dimer-reconstructed Ge(100)-(2×1) surface with each dimer atom capped by one Cl, etch step (*Ge)GeCl3 + Cl(g) → *Ge• + GeCl4(g) (Cl• breaking the last Ge-Ge back bond; once the site has reacted with 2 Cl2), cell area 1.28 nm² / transition-state theory on HSE06-D3(BJ)//r2SCAN+rVV10 with a ωB97M-V cluster correction (remark: r2SCAN+rVV10 missed its lab check on barriers; includes the strain of a crowded layer; semilocal DFT tends to lower or remove radicals' barriers; without the halogen atom's spin-orbit coupling) / log10 of the rate of crossing the barrier in s⁻¹ (from the gas at 1 Torr, per free site, 25 °C) -0.7 / log10 of the rate of crossing the barrier in s⁻¹ (from the gas at 1 Torr, per free site, 250 °C) 1.4 / log10 of the rate of crossing the barrier in s⁻¹ (from the gas at 1 Torr, per free site, 600 °C) 2.5
otherwise H-passivated Si(110) surface, reaction Si2H6(g) → SiH3* + SiH3* (dissociative adsorption) at two top atoms that surface each other across a trough (bare Si and bare Si), surface supercell of 1.25 nm² / transition-state theory on r2SCAN+rVV10 (remark: this method missed its lab check on barriers; a barrierless path may exist) / log10 of the rate of crossing the barrier in s⁻¹ (from the gas at 1 Torr, per free site, 400 °C) 0.3 / log10 of the rate of crossing the barrier in s⁻¹ (from the gas at 1 Torr, per free site, 600 °C) 0.9 / log10 of the rate of crossing the barrier in s⁻¹ (from the gas at 1 Torr, per free site, 800 °C) 1.3 / log10 of the rate of crossing the barrier in s⁻¹ (from the gas at 1 Torr, per free site, 1000 °C) 1.6 / log10 of the rate constant of crossing the barrier in s⁻¹ (from the adsorbed state, 400 °C) 7.9 / log10 of the rate constant of crossing the barrier in s⁻¹ (from the adsorbed state, 600 °C) 8.7
Si₀.₅Ge₀.₅ (001) surface, 2×1 reconstruction, no adsorbates, reaction SiH3CH3(g) → SiH2CH3* + H* (dissociative adsorption) at the two atoms of one dimer (bare Si and bare Si), surface supercell of 2.46 nm² / transition-state theory on HSE06-D3(BJ)//r2SCAN+rVV10 (remark: r2SCAN+rVV10 missed its lab check on barriers; one random arrangement of the alloy) / log10 of the rate of crossing the barrier in s⁻¹ (from the gas at 1 Torr, per free site, 400 °C) 3.9 / log10 of the rate of crossing the barrier in s⁻¹ (from the gas at 1 Torr, per free site, 600 °C) 3.5 / log10 of the rate of crossing the barrier in s⁻¹ (from the gas at 1 Torr, per free site, 800 °C) 3.3 / log10 of the rate of crossing the barrier in s⁻¹ (from the gas at 1 Torr, per free site, 1000 °C) 3.2 / log10 of the rate constant of crossing the barrier in s⁻¹ (from the adsorbed state, 400 °C) 10.2 / log10 of the rate constant of crossing the barrier in s⁻¹ (from the adsorbed state, 600 °C) 10.7
otherwise H-terminated 4H-SiC(0001), reaction CH3Cl(g) → CH3* + Cl* (dissociative adsorption) at two neighbouring top atoms (bare Si and bare Si), surface supercell of 0.98 nm² / transition-state theory on RPBE//r2SCAN+rVV10 (remark: r2SCAN+rVV10 missed its lab check on barriers; a spin crossing wasn't calculated; its electronic state is in doubt) / log10 of the rate of crossing the barrier in s⁻¹ (from the gas at 1 Torr, per free site, 1100 °C) 2.2 / log10 of the rate of crossing the barrier in s⁻¹ (from the gas at 1 Torr, per free site, 1350 °C) 2.6 / log10 of the rate of crossing the barrier in s⁻¹ (from the gas at 1 Torr, per free site, 1600 °C) 2.9
α-cristobalite SiO₂(101) slab terminated by 4.9 single Si–OH groups per nm² of surface, etch step (*CH2)(*O)2SiF + HF(g) → (*CH2)(*O)SiF2 + *OH (HF breaking the Si-O back bond; CH2 in place of one of the site's O neighbours), in-plane cell area of 1.63 nm² / transition-state theory on HSE06-D3(BJ)//r2SCAN+rVV10 with a ωB97M-V cluster correction (remark: r2SCAN+rVV10 missed its lab check on barriers) / log10 of the rate of crossing the barrier in s⁻¹ (from the gas at 1 Torr, per free site, 250 °C) -7.5 / log10 of the rate of crossing the barrier in s⁻¹ (from the gas at 1 Torr, per free site, 600 °C) -3.5 / log10 of the rate constant of crossing the barrier in s⁻¹ (from the adsorbed state, 25 °C) -15.7 / log10 of the rate constant of crossing the barrier in s⁻¹ (from the adsorbed state, 250 °C) -3.6 / log10 of the rate constant of crossing the barrier in s⁻¹ (from the adsorbed state, 600 °C) 2.9
hydroxylated monoclinic HfO2(-111), with 2.3 terminal OH and 2.3 bridging OH per nm², reaction O-Hf(C5H5)(NMe2)2* + H2O → O-Hf(C5H5)(NMe2)(OH)* + HNMe2 (co-reactant's ligand exchange; following O-H* + HfCp(NMe2)3 → O-Hf(C5H5)(NMe2)2* + HNMe2; the grafted Hf is bonded to two O of the surface), 1.31 nm² cell / transition-state theory on r2SCAN+rVV10 (remark: this method missed its lab check on barriers; a higher saddle may lie on the way; the barrier may be largely the molecule's release from another site) / log10 of the rate of crossing the barrier in s⁻¹ (from the gas at 1 Torr, per free site, 300 °C) -5.1 / log10 of the rate of crossing the barrier in s⁻¹ (from the gas at 1 Torr, per free site, 400 °C) -4.1 / log10 of the rate constant of crossing the barrier in s⁻¹ (from the adsorbed state, 100 °C) -14.5 / log10 of the rate constant of crossing the barrier in s⁻¹ (from the adsorbed state, 200 °C) -8.8 / log10 of the rate constant of crossing the barrier in s⁻¹ (from the adsorbed state, 300 °C) -5.1 / log10 of the rate constant of crossing the barrier in s⁻¹ (from the adsorbed state, 400 °C) -2.4
β-Si₃N₄(0001) with NH₂ and NH coverages of 6.0 and 6.0 nm⁻², etch step (*N)SnF3 + HF(g) → *NH + SnF4(g) (HF breaking the last Sn-N back bond; once the site has reacted with 2 HF; Sn in place of the reacting Si atom; the site also has a dative bond to *NH; the site also has a dative bond to *NH2), in-plane cell area of 1.50 nm² / transition-state theory on rev-vdW-DF2//r2SCAN+rVV10 (remark: r2SCAN+rVV10 missed its lab check on barriers; the products lie above the transition state) / log10 of the rate of crossing the barrier in s⁻¹ (from the gas at 1 Torr, per free site, 250 °C) -1.5 / log10 of the rate of crossing the barrier in s⁻¹ (from the gas at 1 Torr, per free site, 600 °C) 0.1 / log10 of the rate constant of crossing the barrier in s⁻¹ (from the adsorbed state, 25 °C) -5.6 / log10 of the rate constant of crossing the barrier in s⁻¹ (from the adsorbed state, 250 °C) 2.1 / log10 of the rate constant of crossing the barrier in s⁻¹ (from the adsorbed state, 600 °C) 6.2
amorphous InGaZnO4 with 6.9 OH per nm², reaction O-GaEt2* + H2O → O-GaEt(OH)* + C2H6 (co-reactant's ligand exchange; following O-H* + GaEt3 → O-GaEt2* + C2H6; the grafted Ga is bonded to two O of the surface), 1.16 nm² cell / transition-state theory on ωB97M-V//r2SCAN+rVV10 (remark: r2SCAN+rVV10 missed its lab check on barriers; a lower path may exist; one patch of a glass that a learned potential made) / log10 of the rate of crossing the barrier in s⁻¹ (from the gas at 1 Torr, per free site, 100 °C) -6.5 / log10 of the rate of crossing the barrier in s⁻¹ (from the gas at 1 Torr, per free site, 200 °C) -4.8 / log10 of the rate of crossing the barrier in s⁻¹ (from the gas at 1 Torr, per free site, 300 °C) -3.7 / log10 of the rate of crossing the barrier in s⁻¹ (from the gas at 1 Torr, per free site, 400 °C) -2.9
hydroxylated monoclinic ZrO2(-111), with 4.5 bridging OH per nm², reaction O-H* + InMe3 → O-InMe2* + CH4 (first ligand exchange), 1.33 nm² cell / transition-state theory on rev-vdW-DF2//r2SCAN+rVV10 (remark: r2SCAN+rVV10 missed its lab check on barriers) / log10 of the rate of crossing the barrier in s⁻¹ (from the gas at 1 Torr, per free site, 300 °C) 3.8 / log10 of the rate of crossing the barrier in s⁻¹ (from the gas at 1 Torr, per free site, 400 °C) 3.3 / log10 of the rate constant of crossing the barrier in s⁻¹ (from the adsorbed state, 100 °C) 6.1 / log10 of the rate constant of crossing the barrier in s⁻¹ (from the adsorbed state, 200 °C) 7.6 / log10 of the rate constant of crossing the barrier in s⁻¹ (from the adsorbed state, 300 °C) 8.6 / log10 of the rate constant of crossing the barrier in s⁻¹ (from the adsorbed state, 400 °C) 9.3
clean GaAs(001) with the β2(2×4) reconstruction, reaction H2(g) → H* + H* (dissociative adsorption) at the two atoms of one dimer (bare As and bare As), dimer in the top layer, surface cell of 2.55 nm² / transition-state theory on r2SCAN+rVV10 (remark: this method missed its lab check on barriers) / log10 of the rate of crossing the barrier in s⁻¹ (from the gas at 1 Torr, per free site, 400 °C) -14.0 / log10 of the rate of crossing the barrier in s⁻¹ (from the gas at 1 Torr, per free site, 550 °C) -10.6 / log10 of the rate of crossing the barrier in s⁻¹ (from the gas at 1 Torr, per free site, 700 °C) -8.2
Pt(111), with a quarter layer of O in fcc hollows (2×2), etch step HF(g) → F (on 1 Pt) + H (on 1 O) (HF splitting its H-F bond, starting over Pt and O), cell area 1.07 nm² / transition-state theory on RPBE//r2SCAN+rVV10 (remark: not checked against measurements; its electronic state is in doubt) / log10 of the rate of crossing the barrier in s⁻¹ (from the gas at 1 Torr, per free site, 25 °C) -4.3 / log10 of the rate of crossing the barrier in s⁻¹ (from the gas at 1 Torr, per free site, 250 °C) -1.2 / log10 of the rate of crossing the barrier in s⁻¹ (from the gas at 1 Torr, per free site, 600 °C) 0.5
clean (110) surface of AlAs, reaction SiH4(g) → SiH3* + H* (dissociative adsorption; SiH3 goes to the As atom and H to the Al atom) at two bonded surface atoms (bare Al and bare As), simulation cell of area 1.36 nm² / transition-state theory on HSE06-D3(BJ)//r2SCAN+rVV10 (remark: r2SCAN+rVV10 missed its lab check on barriers) / log10 of the rate of crossing the barrier in s⁻¹ (from the gas at 1 Torr, per free site, 400 °C) 0.2 / log10 of the rate of crossing the barrier in s⁻¹ (from the gas at 1 Torr, per free site, 550 °C) 0.6 / log10 of the rate of crossing the barrier in s⁻¹ (from the gas at 1 Torr, per free site, 700 °C) 0.9 / log10 of the rate constant of crossing the barrier in s⁻¹ (from the adsorbed state, 400 °C) 5.8 / log10 of the rate constant of crossing the barrier in s⁻¹ (from the adsorbed state, 550 °C) 6.8 / log10 of the rate constant of crossing the barrier in s⁻¹ (from the adsorbed state, 700 °C) 7.5
bare tetragonal SrTiO3(001), TiO2-ended, etch step CH3F(g) → CH3 (on 1 O) + F (on 1 Ti) (CH3F breaking its C-F bond), 1.21 nm² cell / transition-state theory on RPBE//r2SCAN+rVV10 (remark: not checked against measurements) / log10 of the rate of crossing the barrier in s⁻¹ (from the gas at 1 Torr, per free site, 25 °C) -27.5 / log10 of the rate of crossing the barrier in s⁻¹ (from the gas at 1 Torr, per free site, 250 °C) -14.9 / log10 of the rate of crossing the barrier in s⁻¹ (from the gas at 1 Torr, per free site, 600 °C) -8.0
MgF2(110), ligand transfer F* + SiCl2(CH3)2 → Cl* + SiFCl(CH3)2, which hands Cl to a top Mg atom (originally bonded to 5 F), 1.58 nm² cell / transition-state theory on rev-vdW-DF2//r2SCAN+rVV10 (remark: r2SCAN+rVV10 missed its lab check on barriers) / log10 of the rate of crossing the barrier in s⁻¹ (from the gas at 1 Torr, per free site, 150 °C) -0.4 / log10 of the rate of crossing the barrier in s⁻¹ (from the gas at 1 Torr, per free site, 250 °C) -0.3 / log10 of the rate of crossing the barrier in s⁻¹ (from the gas at 1 Torr, per free site, 350 °C) -0.1 / log10 of the rate constant of crossing the barrier in s⁻¹ (from the adsorbed state, 150 °C) 1.7 / log10 of the rate constant of crossing the barrier in s⁻¹ (from the adsorbed state, 250 °C) 3.7 / log10 of the rate constant of crossing the barrier in s⁻¹ (from the adsorbed state, 350 °C) 5.0
clean (110) facet of rutile-structured SnO₂, ligand transfer O* + SO2Cl2 → O-SO2Cl* + Cl*, which hands Cl to a top Sn atom (originally bonded to 5 O), cell area 1.29 nm² / transition-state theory on r2SCAN+rVV10 (remark: not checked against measurements; a higher saddle may lie on the way; sensitive to the slab's thickness; the barrier may be largely the molecule's release from another site) / log10 of the rate of crossing the barrier in s⁻¹ (from the gas at 1 Torr, per free site, 250 °C) 0.5 / log10 of the rate of crossing the barrier in s⁻¹ (from the gas at 1 Torr, per free site, 350 °C) 0.5 / log10 of the rate constant of crossing the barrier in s⁻¹ (from the adsorbed state, 150 °C) -1.4 / log10 of the rate constant of crossing the barrier in s⁻¹ (from the adsorbed state, 250 °C) 1.3 / log10 of the rate constant of crossing the barrier in s⁻¹ (from the adsorbed state, 350 °C) 3.2
monolayer MoS2, with one top S in 16 missing, etch step SOCl2(g) → Cl (on 3 Mo) + SOCl (near the surface, with no covalent bond to it) (SOCl2 breaking its S-Cl bond), in-plane cell area of 1.40 nm² / transition-state theory on RPBE//r2SCAN+rVV10 (remark: not checked against measurements; the path was followed in a higher electronic state) / log10 of the rate of crossing the barrier in s⁻¹ (from the gas at 1 Torr, per free site, 25 °C) -10.8 / log10 of the rate of crossing the barrier in s⁻¹ (from the gas at 1 Torr, per free site, 250 °C) -5.7 / log10 of the rate of crossing the barrier in s⁻¹ (from the gas at 1 Torr, per free site, 600 °C) -2.7